amorphous InGaZnO4 of low density (5.53 g/cm³), O atom (bonded to 1 Ga and 2 Zn; 2.88 Å from the defect) at an O vacancy (charge 0; the missing O was bonded to 1 Ga and 2 Zn; nearest metals Zn at 1.7 Å, Ga at 1.9 Å, Zn at 2.5 Å, Zn at 3.3 Å and Ga at 3.8 Å) by LAK on r2SCAN geometries (remark: such values missed their lab check; a learned potential made the glass; it may ionize in a larger cell) -> ¹⁷O quadrupolar coupling constant C_Q 4.23 MHz